SnGe2Si3N8 in Imm2, P substituting for N (next to 2 Ge and 2 Si), 1 in 16 | r2SCAN meta-GGA | lattice constant a 5.851 Å | lattice constant b 5.841 Å | lattice constant c 8.295 Å | mean distance from the doped site to its 4 nearest neighbours 2.185 Å | change in volume per atom 5.253 %
Ag1 Cu2 P1 S4 in Pmn21, orthorhombic, Sb incorporated on the P sublattice (SbP), substituted fraction x = 1/4 | r2SCAN meta-GGA | lattice constant a 7.681 Å | lattice constant b 6.365 Å | lattice constant c 6.234 Å | mean distance from the doped site to its 4 nearest neighbours 2.381 Å | change in volume per atom 3.170 %
Ca2PbSnO6, (010) film, about 12 Å thick (on the ordered crystal's own axes) | DFT (PBEsol) | lattice constant a 5.581 Å | lattice constant b 9.771 Å | mean distance to the nearest neighbour 2.101 Å | height between the outermost atoms 10.82 Å
Bi1 Br6 Cs1 Li2 in R-3, rhombohedral | DFT (PBEsol) | lattice constant a 6.917 Å | lattice constant c 25.91 Å
CaYNi2As2 in P-3m1, Na substituting for Ca, 1 in 4 | r2SCAN meta-GGA | lattice constant a 3.993 Å | lattice constant c 8.141 Å | mean distance from the doped site to its 12 nearest neighbours 3.131 Å | change in volume per atom 0.225 %
hcp Fe in P63/mmc, hexagonal, substitutional Ti impurity (TiFe), substituted fraction x = 1/36 | DFT (PBEsol) (remark: doubtful) | lattice constant a 2.439 Å | lattice constant c 3.875 Å | mean distance from the doped site to its 12 nearest neighbours 2.470 Å | change in volume per atom 1.750 %
Hf1 Mo1 Zn1 Zr1 in P4mm, tetragonal | r2SCAN meta-GGA | lattice constant a 3.389 Å | lattice constant c 6.408 Å
Mo1 P1 in P3m1, trigonal, La incorporated on the Mo sublattice (LaMo), substituted fraction x = 1/18 | r2SCAN meta-GGA | lattice constant a 3.284 Å | lattice constant c 3.212 Å | mean distance from the doped site to its 6 nearest neighbours 2.670 Å | change in volume per atom 4.035 %
ZrTiTa2N4 in Pmm2 | r2SCAN meta-GGA | lattice constant a 3.003 Å | lattice constant b 5.451 Å | lattice constant c 5.226 Å
As1 Ga1 In1 N1 in P3m1, trigonal, Cd incorporated on the In sublattice (CdIn), substituted fraction x = 1/9 | r2SCAN meta-GGA | lattice constant a 3.751 Å | lattice constant c 6.233 Å | mean distance from the doped site to its 3 nearest neighbours 2.355 Å | change in volume per atom 0.170 %
melilite-type Ba2MgGe2O7 | HSE06 hybrid DFT | lattice constant a 8.391 Å | lattice constant c 5.567 Å
Ge2 Hf1 O8 Sn1 in Pm, monoclinic, F incorporated on the O sublattice (FO) (site 6 of 8), substituted fraction x = 1/32 | r2SCAN meta-GGA | lattice constant a 4.603 Å | lattice constant b 3.081 Å | lattice constant c 9.277 Å | mean distance from the doped site to its 3 nearest neighbours 2.164 Å | change in volume per atom 1.549 %
ordered Ga0.75Al0.25Sb in I222, orthorhombic, Mg incorporated on the Ga sublattice (MgGa) (site 2 of 2), substituted fraction x = 1/9 | r2SCAN meta-GGA | lattice constant a 3.153 Å | lattice constant b 7.722 Å | lattice constant c 15.50 Å | mean distance from the doped site to its 6 nearest neighbours 3.055 Å | change in volume per atom 0.556 %
BaLiBiTe3 in P21/m | HSE06 hybrid DFT | lattice constant a 9.450 Å | lattice constant b 4.566 Å | lattice constant c 9.972 Å | density 5.874 g/cm³ | mean distance to the nearest neighbour 3.010 Å | β of the conventional cell 104.7 °
Mg1 Ni3 in P63/mmc, hexagonal | DFT (PBEsol) | lattice constant a 5.140 Å | lattice constant c 4.109 Å | density 7.079 g/cm³ | mean distance to the nearest neighbour 2.484 Å | shortest distance between two atoms 2.455 Å
Sb4Se3Te3, Si substituting for Sb (site 2 of 4) in a sheet, 1 in 8 | r2SCAN meta-GGA | lattice constant a 4.136 Å | lattice constant b 7.194 Å | height between the outermost atoms 7.159 Å | mean distance from the doped site to its 6 nearest neighbours 2.754 Å | change in area per atom -0.947 %
ordered Cd0.25Hg0.75Se in I-42m, tetragonal | DFT (PBEsol) | lattice constant a 6.131 Å | lattice constant c 12.27 Å | density 7.418 g/cm³ | mean distance to the nearest neighbour 2.649 Å | mean distance from Hg to its 4 nearest neighbours 2.660 Å
Cr1 O8 Rb1 S2 in P-3, trigonal, H incorporated on the O sublattice (HO) (4-fold site), substituted fraction x = 1/24 | r2SCAN meta-GGA | lattice constant a 4.897 Å | lattice constant c 8.084 Å | mean distance from the doped site to its nearest neighbour 1.352 Å | change in volume per atom 0.479 %
Ge1 Si9 Sn2 in Pmm2, orthorhombic | r2SCAN meta-GGA | lattice constant a 3.988 Å | lattice constant b 3.989 Å | lattice constant c 17.00 Å
PtB in R-3m, Cu substituting for Pt, 1 in 14 | r2SCAN meta-GGA | lattice constant a 3.066 Å | lattice constant c 16.93 Å | mean distance from the doped site to its 4 nearest neighbours 2.147 Å | change in volume per atom -1.246 %
Pd4Zn2SnGe in P4/mmm | r2SCAN meta-GGA | lattice constant a 4.363 Å | lattice constant c 6.420 Å
Ag8 Mg1 Sn2 in C2/m, monoclinic | r2SCAN meta-GGA | lattice constant a 15.40 Å | lattice constant b 4.144 Å | lattice constant c 6.647 Å | density 9.124 g/cm³ | mean distance to the nearest neighbour 2.885 Å | β of the conventional cell 105.3 °
H1 K1 S1 in Pmc21, orthorhombic | DFT (PBEsol) | lattice constant a 8.449 Å | density 1.302 g/cm³ | mean distance to the nearest neighbour 1.954 Å | shortest distance between two atoms 1.356 Å [experiment: H1 K1 S1 (B22, R-3m): density = 1.71 g/cm³]
Ca1 Pt3 Sc2 in P4/mmm, tetragonal, Sr incorporated on the Ca sublattice (SrCa), substituted fraction x = 1/4 | r2SCAN meta-GGA | lattice constant a 3.308 Å | lattice constant c 10.45 Å | mean distance from the doped site to its 14 nearest neighbours 3.268 Å | change in volume per atom 1.463 %
IrIn2O6 in P42/mnm | r2SCAN meta-GGA | lattice constant a 4.744 Å | lattice constant c 9.807 Å | density 7.791 g/cm³ | mean distance to the nearest neighbour 1.960 Å | shortest distance between two atoms 1.873 Å
Mn5Si3-type Y5Si3, La incorporated on the Y sublattice (LaY) (8-fold site), substituted fraction x = 1/20 | r2SCAN meta-GGA | lattice constant a 8.482 Å | lattice constant c 6.436 Å | mean distance from the doped site to its 8 nearest neighbours 3.166 Å | change in volume per atom 1.188 %
Hf1 Mo1 N2 in P-6m2, hexagonal | r2SCAN meta-GGA | lattice constant a 3.620 Å | lattice constant c 4.438 Å
Au1 O3 Sc1 in Cmmm, orthorhombic, Pb incorporated on the Au sublattice (PbAu) (site 2 of 2), substituted fraction x = 1/6 | r2SCAN meta-GGA | lattice constant a 8.116 Å | lattice constant b 10.24 Å | lattice constant c 3.168 Å | mean distance from the doped site to its 4 nearest neighbours 2.074 Å | change in volume per atom 2.389 %
Cd2 K1 Na1 Sb2 in P-3m1, trigonal | HSE06 hybrid DFT | lattice constant a 4.835 Å | lattice constant c 9.097 Å | density 4.784 g/cm³ | mean distance to the nearest neighbour 3.046 Å | shortest distance between two atoms 2.835 Å
hexagonal Mg3BN3, Ti incorporated on the Mg sublattice (TiMg) (3-fold site), substituted fraction x = 1/24 | r2SCAN meta-GGA | lattice constant a 3.552 Å | lattice constant c 15.84 Å | mean distance from the doped site to its 3 nearest neighbours 2.031 Å | change in volume per atom -0.076 %
B2 Cu1 Rh5 Sc2 in P4/mbm, tetragonal, C incorporated on the B sublattice (CB), substituted fraction x = 1/8 | r2SCAN meta-GGA | lattice constant a 9.200 Å | lattice constant c 3.052 Å | mean distance from the doped site to its 6 nearest neighbours 2.164 Å | change in volume per atom -0.194 %
Co1 Mn1 Ni1 Se3, Cl incorporated on the Se sublattice (ClSe) (next to 2 Mn and 3 Ni) in a sheet, substituted fraction x = 1/18 | r2SCAN meta-GGA (remark: doubtful) | lattice constant a 3.526 Å | lattice constant b 10.60 Å | height between the outermost atoms 3.873 Å | mean distance from the doped site to its 5 nearest neighbours 2.841 Å | change in area per atom -0.215 %